Simulation summary

transition-state theory on CCSD(T)//PBE0-D3(BJ) run on the gas-phase reaction PdCp(allyl) + H2O → PdCp(OH) + propene (remark: not checked against measurements; the saddle lies below the separated products; a ground state's spin is unsure; the products need a change of spin; the barrier from the reactants' complex may be much higher) finished: log10 of the effective first-order rate constant in s⁻¹ for 100 Pa of coreactant at 200 °C = -10.5, log10 of the effective first-order rate constant in s⁻¹ for 100 Pa of coreactant at 300 °C = -8.3, log10 of the effective first-order rate constant in s⁻¹ for 100 Pa of coreactant at 400 °C = -6.7
transition-state theory on PBE0-D3(BJ) run on gas-phase reaction VO(OiPr)3 + H2O → VO(OH)(OiPr)2 + iPrOH (remark: not checked against measurements; the barrier from the reactants' complex may be much higher) finished: log10 of the effective first-order rate constant in s⁻¹ for 100 Pa of coreactant at 200 °C = -2.5, log10 of the effective first-order rate constant in s⁻¹ for 100 Pa of coreactant at 300 °C = -1.6, log10 of the effective first-order rate constant in s⁻¹ for 100 Pa of coreactant at 400 °C = -0.9
transition-state theory on CCSD(T)//PBE0-D3(BJ) run on gas-phase reaction SiH2Cl2 + H2O → SiH2Cl(OH) + HCl (remark: not checked against measurements; the barrier from the reactants' complex may be much higher) finished: log10 of the effective first-order rate constant in s⁻¹ for 100 Pa of coreactant at 200 °C = -4.8, log10 of the effective first-order rate constant in s⁻¹ for 100 Pa of coreactant at 300 °C = -3.5, log10 of the effective first-order rate constant in s⁻¹ for 100 Pa of coreactant at 400 °C = -2.6
transition-state theory on ωB97M(2)//PBE0-D3(BJ) run on the gas-phase reaction SiHMe(OEt)2 + H2O → SiH(OH)(OEt)2 + CH4 (remark: not checked against measurements; the barrier from the reactants' complex may be much higher) finished: log10 of the effective first-order rate constant in s⁻¹ for 100 Pa of coreactant at 200 °C = -17.9, log10 of the effective first-order rate constant in s⁻¹ for 100 Pa of coreactant at 300 °C = -14.6, log10 of the effective first-order rate constant in s⁻¹ for 100 Pa of coreactant at 400 °C = -12.2
transition-state theory on ωB97M(2)//PBE0-D3(BJ) run on gas-phase reaction Rh(allyl)3 + H2 → Rh(allyl)2H + propene (remark: not checked against measurements; oxidative addition wasn't searched) finished: log10 of the effective first-order rate constant in s⁻¹ for 100 Pa of coreactant at 200 °C = -8.3, log10 of the effective first-order rate constant in s⁻¹ for 100 Pa of coreactant at 300 °C = -6.2, log10 of the effective first-order rate constant in s⁻¹ for 100 Pa of coreactant at 400 °C = -4.7
transition-state theory on ωB97M(2)//PBE0-D3(BJ) run on gas-phase reaction MoCl4(PMe3)2 + SiH4 → MoHCl3(PMe3)2 + SiH3Cl (remark: not checked against measurements; oxidative addition wasn't searched) finished: log10 of the effective first-order rate constant in s⁻¹ for 100 Pa of coreactant at 200 °C = -15.3, log10 of the effective first-order rate constant in s⁻¹ for 100 Pa of coreactant at 300 °C = -12.4, log10 of the effective first-order rate constant in s⁻¹ for 100 Pa of coreactant at 400 °C = -10.4
transition-state theory on ωB97M(2)//PBE0-D3(BJ) run on the gas-phase reaction InH3 + H2S → InH2(SH) + H2 (remark: not checked against measurements; the barrier from the reactants' complex may be much higher) finished: log10 of the effective first-order rate constant in s⁻¹ for 100 Pa of coreactant at 200 °C = -0.8, log10 of the effective first-order rate constant in s⁻¹ for 100 Pa of coreactant at 300 °C = 0.0, log10 of the effective first-order rate constant in s⁻¹ for 100 Pa of coreactant at 400 °C = 0.6
transition-state theory on r²SCAN-D4//PBE0-D3(BJ) run on gas-phase reaction Ga(NEtMe)3 + H2S → Ga(NEtMe)2(SH) + HNEtMe (remark: not checked against measurements; the reactants first form a complex; the barrier from the reactants' complex may be much higher) finished: log10 of the effective first-order rate constant in s⁻¹ for 100 Pa of coreactant at 200 °C = 3.5, log10 of the effective first-order rate constant in s⁻¹ for 100 Pa of coreactant at 300 °C = 3.2, log10 of the effective first-order rate constant in s⁻¹ for 100 Pa of coreactant at 400 °C = 2.9
transition-state theory on r²SCAN-D4//PBE0-D3(BJ) run on gas-phase reaction Si(nPr)(OMe)3 + H2O → Si(OH)(OMe)3 + C3H8 (remark: not checked against measurements; the barrier from the reactants' complex may be much higher) finished: log10 of the effective first-order rate constant in s⁻¹ for 100 Pa of coreactant at 200 °C = -15.5, log10 of the effective first-order rate constant in s⁻¹ for 100 Pa of coreactant at 300 °C = -12.6, log10 of the effective first-order rate constant in s⁻¹ for 100 Pa of coreactant at 400 °C = -10.5
transition-state theory on ωB97M-V//PBE0-D3(BJ) run on gas-phase reaction InMe2(OiPr) + NH3 → InMe2(NH2) + iPrOH (remark: not checked against measurements; the saddle lies below the separated products; the reactants first form a complex; the barrier from the reactants' complex may be much higher) finished: log10 of the effective first-order rate constant in s⁻¹ for 100 Pa of coreactant at 200 °C = 5.0, log10 of the effective first-order rate constant in s⁻¹ for 100 Pa of coreactant at 300 °C = 4.4, log10 of the effective first-order rate constant in s⁻¹ for 100 Pa of coreactant at 400 °C = 4.1
transition-state theory on r²SCAN-D4//PBE0-D3(BJ) run on the gas-phase reaction PF3 + NH3 → PF2(NH2) + HF (remark: not checked against measurements; the barrier from the reactants' complex may be much higher) finished: log10 of the effective first-order rate constant in s⁻¹ for 100 Pa of coreactant at 200 °C = -8.2, log10 of the effective first-order rate constant in s⁻¹ for 100 Pa of coreactant at 300 °C = -6.2, log10 of the effective first-order rate constant in s⁻¹ for 100 Pa of coreactant at 400 °C = -4.9
transition-state theory on CCSD(T)//PBE0-D3(BJ) run on gas-phase reaction ZrCp(NMe2)3 + NH3 → ZrCp(NH2)(NMe2)2 + HNMe2 (remark: not checked against measurements; the barrier from the reactants' complex may be much higher) finished: log10 of the effective first-order rate constant in s⁻¹ for 100 Pa of coreactant at 200 °C = -1.5, log10 of the effective first-order rate constant in s⁻¹ for 100 Pa of coreactant at 300 °C = -0.9, log10 of the effective first-order rate constant in s⁻¹ for 100 Pa of coreactant at 400 °C = -0.5
transition-state theory on CCSD(T)//PBE0-D3(BJ) run on gas-phase reaction TaF5 + NH3 → TaF4(NH2) + HF (remark: not checked against measurements; the saddle lies below the separated products; the barrier from the reactants' complex may be much higher) finished: log10 of the effective first-order rate constant in s⁻¹ for 100 Pa of coreactant at 200 °C = -2.4, log10 of the effective first-order rate constant in s⁻¹ for 100 Pa of coreactant at 300 °C = -1.4, log10 of the effective first-order rate constant in s⁻¹ for 100 Pa of coreactant at 400 °C = -0.8
transition-state theory on r²SCAN-D4//PBE0-D3(BJ) run on the gas-phase reaction MoCp2H2 + NH3 → MoCpH2(NH2) + CpH (remark: not checked against measurements; the saddle lies below the separated products; a ground state's spin is unsure; the barrier from the reactants' complex may be much higher) finished: log10 of the effective first-order rate constant in s⁻¹ for 100 Pa of coreactant at 200 °C = -17.0, log10 of the effective first-order rate constant in s⁻¹ for 100 Pa of coreactant at 300 °C = -13.6, log10 of the effective first-order rate constant in s⁻¹ for 100 Pa of coreactant at 400 °C = -11.2
transition-state theory on ωB97M-V//PBE0-D3(BJ) run on the gas-phase reaction Cu(Me-amd)2 + H2O → Cu(OH)(Me-amd) + HMe-amd, Me-amd: N,N'-dimethylacetamidinato (remark: not checked against measurements; the saddle lies below the separated products; the reactants first form a complex; the barrier from the reactants' complex may be much higher) finished: log10 of the effective first-order rate constant in s⁻¹ for 100 Pa of coreactant at 200 °C = 2.1, log10 of the effective first-order rate constant in s⁻¹ for 100 Pa of coreactant at 300 °C = 2.2, log10 of the effective first-order rate constant in s⁻¹ for 100 Pa of coreactant at 400 °C = 2.2
transition-state theory on r²SCAN-D4//PBE0-D3(BJ) run on the gas-phase reaction BF3 + NH3 → BF2(NH2) + HF (remark: not checked against measurements; the barrier from the reactants' complex may be much higher) finished: log10 of the effective first-order rate constant in s⁻¹ for 100 Pa of coreactant at 200 °C = -3.0, log10 of the effective first-order rate constant in s⁻¹ for 100 Pa of coreactant at 300 °C = -2.0, log10 of the effective first-order rate constant in s⁻¹ for 100 Pa of coreactant at 400 °C = -1.2